DFT results

aqueous equilibrium [PbF3]⁻ + F⁻ ⇌ [PbF4]²⁻; PBE0-D3(BJ)/SMD//B3LYP-D4 with no outer waters (remark: the same calculation in ωB97M-V/SMD missed its lab check; the method's mean absolute error on like measurements is 8.8 log units); log10 of the stability constant at 25 °C: 0.5
a-InGaZnO (In:Ga:Zn = 2:1:2), O atom (bonded to 2 In, 1 Ga and 1 Zn; 3.82 Å from the defect) at an O vacancy holding one H (charge -1; as H on metal; the missing O was bonded to 3 In; nearest metals In at 2.1 Å, In at 2.1 Å, In at 2.2 Å, Ga at 3.3 Å and In at 3.3 Å); DFT (r2SCAN) (remark: not checked against measurements; a learned potential made the glass; metals trap two of the electrons, and in HSE06 such forms are almost never as stable as charge +1; without the cell's charged background, about 0.2 eV higher per unit of positive charge; with the core hole its sign may differ); initial-state O 1s core-level shift (CLS) from the mean O binding energy in the defect-free film: 0.41 eV; O 1s binding energy shift without final-state effects, relative to the same atom in the absence of the defect: 0.22 eV
Si_Ru substitutional defect at the Σ9 (221)[1-10] symmetric tilt GB in RuAl (CsCl type), most stable site, one solute atom per 0.80 nm²; DFT (r2SCAN); shortest Si-Ru distance from the solute: 2.36 angstrom; shortest Si-Al distance from the solute: 2.45 angstrom; Q_Bader(Si solute): -0.26 e; Voronoi volume V_V of solute Si: 14.4 Å^3
reaction TiBr4(g) + 7/3 [AlI3]2(g) + 7/2 H2(g) → TiAl(s) + 1/6 AlBr3(g) + 7/2 AlBrI2(g) + 7 HI(g); r2SCAN+rVV10//rev-vdW-DF2 (remark: this method missed its lab check, putting depositions too far uphill); ΔE_elec of reaction: 9.36 eV; Gibbs reaction energy at 200 °C, all gases at 1 bar each: 6.02 eV; Gibbs reaction energy at 300 °C, all gases at 1 bar each: 5.40 eV; Gibbs reaction energy at 400 °C, all gases at 1 bar each: 4.79 eV
gas-phase dissociative ionization e⁻ + Ru(allyl)Cl(CO)2 → RuCl(CO)2 + allyl⁺ + 2 e⁻; PBE0-D3(BJ)//ωB97X-D3(BJ) (remark: not checked against measurements); E_th (thermochemical, 0 K): 10.33 eV
zero-bias junction of FE Hf₀.₅Zr₀.₅O₂(001) (Pca2_1) with Ti-terminated TiN(111) on both sides, 8 cation planes thick, ordered alloy, rock-salt TiN strained to fit the film, abrupt single-domain model, polarization counted from cubic fluorite, polarized from bottom to top, with one O vacancy between cation planes 4 and 5 from the bottom, on a site that is fourfold in the bulk, one per 79 Å², neutral cell, planes counted from the interface that the polarization points away from; r2SCAN+rVV10 (remark: not checked against measurements; the film became distorted at an interface); band shift due to the defect at cation plane 7, relative to E_F: -0.01 eV; band shift due to the defect at cation plane 8, relative to E_F: 0.00 eV
amorphous InGaZnO4, In atom (bonded to 5 O; 3.04 Å from the defect) at an O vacancy holding one H (charge +1; as H on metal; the missing O was bonded to 1 In, 1 Ga and 2 Zn; nearest metals Ga at 2.0 Å, Zn at 2.2 Å, Zn at 2.4 Å, In at 3.0 Å and Ga at 3.1 Å); LAK on r2SCAN geometries (remark: such values missed their lab check, which had only other elements; a learned potential made the glass); ¹¹⁵In quadrupole coupling C_Q (eQV_zz/h): -180 MHz
monoclinic HfO₂ (P2₁/c, #14), Y incorporated on the Hf sublattice (Y_Hf), charge 0, spin 1/2, about C1 symmetry, nucleus: O with 3 Hf at 2.04 to 2.16 Å, 2.74 Å from the atom with the most spin; hybrid DFT (HSE06) (remark: a lower, rearranged state exists); ¹⁷O HFC principal value A_ii (lowest in magnitude): 0.15 MHz; intermediate-magnitude principal value of the ¹⁷O hyperfine tensor: -0.21 MHz; ¹⁷O principal hyperfine coupling constant (largest in magnitude): -32.8 MHz; core contribution to the ¹⁷O Fermi contact term: 9.20 MHz
AlN(0001), with three F for every four top Al atoms, etch step *AlF + HF(g) → *AlF-F + H (on 1 N) (HF splitting its H-F bond), at a site with one N that starts bonded to Al at 1.91, Al at 1.91, Al at 1.91 and Al at 1.91 Å, 1.00 nm² cell; r2SCAN+rVV10 (remark: the polar slab has an unscreened field; charges from the smooth valence density); overall Bader (AIM) charge on the atoms of gas-phase origin with the products adsorbed on the surface: -0.45 e
bare Mo(110), reaction MoO2Cl2 → MoO2Cl* + Cl* at a full inhibitor layer of 3-hexyne (bound by hexyne → C6H9* + ½ H2; 3.3 per nm²), 1.54 nm² cell, gas at 10 Pa; transition-state theory on rev-vdW-DF2//r2SCAN+rVV10 (remark: not checked against measurements; from a constrained structure, not a true saddle; the adsorbed precursor is ionized, so this holds only at about one per cell; the top may be a constrained point on the way into the layer; with estimated vibrations); k_B T² d ln k/dT for the reaction from the adsorbed state at 400 °C: 0.75 eV; log10 of the first-order rate constant for reaction of the adsorbed species, in s⁻¹, at 400 °C: 6.3
aluminum–silicon co-doped tetragonal HfO₂ (P42/nmc), on 6.25% and 3.12% of cation sites respectively, with 1.56% of O sites vacant as compensation, stress-free, one quasi-random Hf29Al2SiO63 cell; r2SCAN+rVV10 (remark: the tetragonal cell is distorted, and is tetragonal only on average); volume per cation site: 32.78 Å^3
rock salt Al0.67Sc0.33N with Gd on 4.17% of the cation sites, stress-free, one quasi-random Al30Sc16Gd2N48 cell; r2SCAN+rVV10; effective coordination number of Al: 5.8; mean interatomic distance from Al to its bonded neighbors: 2.083 angstrom; effective coordination number of Sc: 5.9; mean interatomic distance from Sc to its bonded neighbors: 2.174 angstrom; effective coordination number of Gd: 5.9; mean interatomic distance from Gd to its bonded neighbors: 2.263 angstrom
the reaction Ru(EtCp)* + O* → Ru(cyclo[C(CH2CH2)CHCHCHCH])* + OH* on Ru(10-11); harmonic transition-state theory on optB88-vdW//rev-vdW-DF2 (remark: the same calculation in rev-vdW-DF2 missed its lab check on barriers); log10 k_fwd (s⁻¹ per site, unit coverages) at 200 °C: -3.9; log10 k_fwd (s⁻¹ per site, unit coverages) at 300 °C: -1.1; log10 k_fwd (s⁻¹ per site, unit coverages) at 400 °C: 0.9; log10 of the reverse reaction rate per site in s⁻¹ at unit coverages and 300 °C: 3.3
gas-phase ion-pair formation e⁻ + tBuNHNH2 → NHtBu⁺ (rearranged) + NH2⁻ + e⁻, parent molecule: tert-butylhydrazine; ωB97M-V//ωB97X-D3(BJ) (remark: not checked against measurements); E_th (thermochemical, 0 K): 6.98 eV
F loss from SiF₄* to give SiF₃* and F* on Si-terminated C49-TiSi₂(021) (a axis shortest, b axis longest); rev-vdW-DF2 (remark: this method missed its lab check; DFT didn't follow the whole path); forward activation barrier from the adsorbed reactant: 0.44 eV; apparent activation energy relative to the gas-phase reactant: 0.25 eV
hydrogen interstitial defect in amorphous In-Ga-Zn oxide of metal composition In:Ga:Zn = 1:3:2, charge -1, as a hydroxyl whose O is bonded to Zn at 2.03 Å, Zn at 2.14 Å, In at 2.37 Å, with the next O 1.6 Å from H; DFT (r2SCAN) (remark: a learned potential made the glass; this method's wavenumbers just missed their lab check); harmonic ν(O-H): 2853 cm^-1; r(O–H): 1.009 angstrom; net charge on H by Bader partitioning: 0.61 e